{"formula": "AgAlSc2", "sg": "No. 225", "xc": "DFT (PBE)", "formation enthalpy [eV per atom]": -0.36}
{"formula": "KMn2SbTe", "sg": "No. 107", "xc": "a study of an altermagnet's splitting in HSE06 (with r2SCAN+rVV10's k-mesh correction)", "remark": "from a coarse k-mesh", "average altermagnetic spin splitting (HSE06) [eV]": 0.243}
{"formula": "MgN2Zr", "sg": "No. 166", "xc": "diffusion Monte Carlo on cohesion (with LDA's fixed nodes, against r2SCAN)", "diffusion Monte Carlo correction to the cohesive energy [eV per atom]": 0.05}
{"formula": "BrCsHg", "sg": "No. 194", "xc": "HSE06 hybrid DFT", "computed minimum direct band gap [eV]": 2.87}